1. bixbyite-structure Y2O3(111) fluorinated to 3.1 F per nm², reaction YI2* + F* → Y vacancy + YFI2(g) at a top Y atom (originally bonded to 3 O and 3 F), 1.94 nm² cell: HSE06-D3(BJ)//r2SCAN+rVV10 (remark: not checked against measurements; a state may be metastable) desorption energy of the etch product 8.78 eV
2. α-AlF3(01-12) at the hexacoordinated surface site, reaction Al(py)2* + 3 F* → Al vacancy + AlF3(py)2(g) (py = pyridine) at a top Al atom (originally bonded to 6 F), 1.92 nm² cell: r2SCAN+rVV10 (remark: not checked against measurements; a state may be metastable) desorption energy of the etch product 5.13 eV
3. bare NiO(100), reaction NiCl2(CO)* + 2 H* (on O) → Ni vacancy holding 2 H + NiCl2(CO)(g) at a top Ni atom (originally bonded to 5 O), 1.38 nm² cell: rev-vdW-DF2//r2SCAN+rVV10 (remark: not checked against measurements; a state may be metastable; another spin state is close in energy) desorption energy of the etch product 3.11 eV
4. CoCl2(10-14) with one added CoCl2 unit, reaction Co(NH3)* + 2 Cl* → CoCl2(NH3)(g) at the added Co atom (originally bonded to 4 Cl), 1.49 nm² cell: HSE06-D3(BJ)//r2SCAN+rVV10 (remark: not checked against measurements) desorption energy of the etch product 1.85 eV
5. (100) surface of β-ZrF4, reaction Zr(dmae)3* + F* → Zr vacancy + ZrF(dmae)3(g) (dmae = 2-dimethylaminoethoxide) at a top Zr atom (originally bonded to 6 F), 1.54 nm² cell: r2SCAN+rVV10 (remark: not checked against measurements; a state may be metastable) desorption energy of the etch product 4.20 eV
6. LiF(100), reaction Li(tfac)* → Li vacancy + Li(tfac)(g) (tfac = trifluoroacetylacetonate) at a top Li atom (originally bonded to 5 F), 1.18 nm² cell: HSE06-D3(BJ)//r2SCAN+rVV10 (remark: not checked against measurements) desorption energy of the etch product 2.65 eV
7. SrF2 surface with (111) orientation, reaction Sr(HCOO)2* → Sr vacancy + Sr(HCOO)2(g) at a top Sr atom (originally bonded to 7 F), 1.29 nm² cell: ωB97M-V//r2SCAN+rVV10 (remark: not checked against measurements) desorption energy of the etch product 5.73 eV
8. β-ZrF4(100) slab with one ZrF4 unit added, reaction Zr(CH3COO)2* + 2 F* → ZrF2(CH3COO)2(g) at the added Zr atom (originally bonded to 6 F), 1.54 nm² cell: HSE06-D3(BJ)//r2SCAN+rVV10 (remark: not checked against measurements) desorption energy of the etch product 2.80 eV
9. MgF2 surface with (110) orientation, reaction Mg(OH)2* → Mg vacancy + Mg(OH)2(g) at a top Mg atom (originally bonded to 5 F), 1.58 nm² cell: RPBE//r2SCAN+rVV10 (remark: not checked against measurements) desorption energy of the etch product 4.44 eV
10. CuCl surface with (110) orientation, reaction Cu(dmpe)* + Cl* → Cu vacancy + CuCl(dmpe)(g) (dmpe = 1,2-bis(dimethylphosphino)ethane) at a top Cu atom (originally bonded to 3 Cl), 1.60 nm² cell: r2SCAN+rVV10 (remark: not checked against measurements; the whole slab distorted, so it may not be the real surface) desorption energy of the etch product 2.62 eV
11. chlorinated monoclinic HfO2(-111), with 9.2 Cl per nm², reaction Hf(tfac)3* + Cl* → Hf vacancy + HfCl(tfac)3(g) (tfac = trifluoroacetylacetonate) at a top Hf atom (originally bonded to 4 O and 3 Cl), 1.31 nm² cell: r2SCAN+rVV10 (remark: not checked against measurements; crowded by its periodic images; includes the strain of a crowded layer; may include a rearrangement of the surface) desorption energy of the etch product 2.12 eV
12. CuBr surface with (110) orientation, reaction Cu(TMEDA)* + Br* → Cu vacancy + CuBr(TMEDA)(g) (TMEDA = tetramethylethylenediamine) at a top Cu atom (originally bonded to 3 Br), 1.78 nm² cell: HSE06-D3(BJ)//r2SCAN+rVV10 (remark: not checked against measurements; the whole slab distorted, so it may not be the real surface) desorption energy of the etch product 2.31 eV
13. fluorinated (-111)-oriented slab of monoclinic HfO2 with 18.3 × 10¹⁴ fluorine atoms per cm², reaction Hf(CO)2* + 4 F* → Hf vacancy + HfF4(CO)2(g) at a top Hf atom (originally bonded to 6 F; already out on the surface, 6.3 Å from its lattice site), in a rebuilt form of the surface, 1.31 nm² cell: rev-vdW-DF2//r2SCAN+rVV10 (remark: not checked against measurements; the surface has many rebuilt forms, and lower ones may exist; the surface is metastable, as it has a lower form) desorption energy of the etch product 2.24 eV
14. adsorbate-free α-Al2O3(0001), reaction AlCl3(TMEDA)* + 3 H* (on O) → Al vacancy holding 3 H + AlCl3(TMEDA)(g) (TMEDA = tetramethylethylenediamine) at a top Al atom (originally bonded to 3 O), 1.37 nm² cell: rev-vdW-DF2//r2SCAN+rVV10 (remark: not checked against measurements; a state may be metastable) desorption energy of the etch product 3.25 eV
15. AgCl surface with (100) orientation, reaction Ag(hfac)* → Ag vacancy + Ag(hfac)(g) at a top Ag atom (originally bonded to 4 Cl), 1.81 nm² cell: HSE06-D3(BJ)//r2SCAN+rVV10 (remark: not checked against measurements; includes a rearrangement of the surface; the whole slab distorted, so it may not be the real surface) desorption energy of the etch product 2.19 eV
16. ScF3(100), fivefold site, reaction Sc(NMe3)2* + 3 F* → Sc vacancy + ScF3(NMe3)2(g) at a top Sc atom (originally bonded to 5 F), 1.62 nm² cell: rev-vdW-DF2//r2SCAN+rVV10 (remark: not checked against measurements; a state may be metastable; includes a rearrangement of the surface; the vacancy's form may be peculiar to r2SCAN+rVV10) desorption energy of the etch product 3.17 eV
17. LaCl3(10-10), reaction LaH* + 2 Cl* → La vacancy + LaHCl2(g) at a top La atom (originally bonded to 8 Cl), 1.96 nm² cell: RPBE//r2SCAN+rVV10 (remark: not checked against measurements) desorption energy of the etch product 2.78 eV
18. NiF2(110), reaction Ni(PMe3)* + 2 F* → Ni vacancy + NiF2(PMe3)(g) at a top Ni atom (originally bonded to 5 F), 1.20 nm² cell: rev-vdW-DF2//r2SCAN+rVV10 (remark: not checked against measurements; a structure isn't fully relaxed; another spin state is close in energy) desorption energy of the etch product 4.44 eV
19. HfF4(100) slab with one more HfF4 unit, reaction Hf(OCH3)* + 3 F* → HfF3(OCH3)(g) at the added Hf atom (originally bonded to 6 F), 1.52 nm² cell: RPBE//r2SCAN+rVV10 (remark: not checked against measurements) desorption energy of the etch product -0.56 eV
20. InF3 surface with (01-12) orientation, reaction In(tfac)2* + F* → In vacancy + InF(tfac)2(g) (tfac = trifluoroacetylacetonate) at a top In atom (originally bonded to 6 F), 1.17 nm² cell: ωB97M-V//r2SCAN+rVV10 (remark: not checked against measurements; a state may be metastable) desorption energy of the etch product 3.92 eV
21. SnF4 surface with (001) orientation, reaction Sn(CH3CN)* + 4 F* → Sn vacancy + SnF4(CH3CN)(g) at a top Sn atom (originally bonded to 6 F), 1.65 nm² cell: rev-vdW-DF2//r2SCAN+rVV10 (remark: not checked against measurements) desorption energy of the etch product 3.70 eV
22. NiCl2(10-14) slab with one more NiCl2 unit, reaction Ni(NMe2)* + Cl* → NiCl(NMe2)(g) at the added Ni atom (originally bonded to 4 Cl), 1.44 nm² cell: rev-vdW-DF2//r2SCAN+rVV10 (remark: not checked against measurements; its electronic state is in doubt) desorption energy of the etch product 1.48 eV
23. HfOF2 in the amorphous phase, reaction Hf(NH3)2* + 4 F* → Hf vacancy + HfF4(NH3)2(g) at a top Hf atom (originally bonded to 6 F), 1.39 nm² cell: HSE06-D3(BJ)//r2SCAN+rVV10 (remark: not checked against measurements; a state may be metastable; one site of one small amorphous model) desorption energy of the etch product 3.35 eV
24. GaF3(01-12) slab with one more GaF3 unit, reaction Ga(C2H5)* + 2 F* → GaF2(C2H5)(g) at the added Ga atom (originally bonded to 6 F), 2.01 nm² cell: HSE06-D3(BJ)//r2SCAN+rVV10 (remark: not checked against measurements) desorption energy of the etch product 2.56 eV
25. CaF2 surface with (111) orientation, reaction CaH* + F* → Ca vacancy + CaHF(g) at a top Ca atom (originally bonded to 7 F), 1.52 nm² cell: RPBE//r2SCAN+rVV10 (remark: not checked against measurements) desorption energy of the etch product 4.60 eV
26. F-terminated β-Ga2O3(010) (11.6 F/nm²), reaction Ga(CF3COO)* + 2 F* → Ga vacancy + GaF2(CF3COO)(g) at a top Ga atom (originally bonded to 3 F and 2 O), 1.37 nm² cell: r2SCAN+rVV10 (remark: not checked against measurements; the surface is metastable, as it has a lower form) desorption energy of the etch product 5.63 eV
27. fluorinated MgO(111), with 13.1 F per nm², reaction Mg(CH3)* + F* → Mg vacancy + MgF(CH3)(g) at a top Mg atom (originally bonded to 3 O and 3 F), 1.22 nm² cell: r2SCAN+rVV10 (remark: not checked against measurements) desorption energy of the etch product 6.02 eV
28. adsorbate-free Cu2O(111), reaction CuCl(py)* + H* (on O) → Cu vacancy holding 1 H + CuCl(py)(g) (py = pyridine) at a top Cu atom (originally bonded to 1 O), 1.24 nm² cell: RPBE//r2SCAN+rVV10 (remark: not checked against measurements; its electronic state is in doubt) desorption energy of the etch product 0.74 eV
29. fluorinated rutile SnO2(110), with 9.3 F per nm², reaction Sn(NH2)4* → Sn vacancy + Sn(NH2)4(g) at a top Sn atom (originally bonded to 5 O and 1 F), 1.29 nm² cell: r2SCAN+rVV10 (remark: not checked against measurements; a state is an ion pair, not a neutral adsorbed molecule; a state may be metastable; sensitive to the slab's thickness) desorption energy of the etch product 4.04 eV
30. amorphous SiO2 at a free-OH density of 1.4 nm⁻², reaction Si(CF3COO)4* + 4 H* (on O) → Si vacancy holding 4 H + Si(CF3COO)4(g) at a top Si atom (originally bonded to 4 O), 1.45 nm² cell: HSE06-D3(BJ)//r2SCAN+rVV10 (remark: not checked against measurements; a state is an ion pair, not a neutral adsorbed molecule; a state may be metastable; another Si also takes a fifth neighbour, which the equation doesn't show; crowded by its periodic images; one patch of a glass that a learned potential made; the site is in a strained three-membered ring; the surface is metastable, as it has a lower form) desorption energy of the etch product 1.89 eV
31. FeCl2 surface with (10-14) orientation, reaction Fe(py)* + 2 Cl* → Fe vacancy + FeCl2(py)(g) (py = pyridine) at a top Fe atom (originally bonded to 5 Cl), 1.50 nm² cell: HSE06-D3(BJ)//r2SCAN+rVV10 (remark: not checked against measurements; includes a rearrangement of the surface; the vacancy's form may be peculiar to r2SCAN+rVV10) desorption energy of the etch product 3.38 eV
32. bixbyite-structure In2O3(111) fluorinated to 3.4 F per nm², reaction In(OCH3)2* + F* → In vacancy + InF(OCH3)2(g) at a top In atom (originally bonded to 3 O and 3 F), 1.78 nm² cell: r2SCAN+rVV10 (remark: not checked against measurements) desorption energy of the etch product 7.07 eV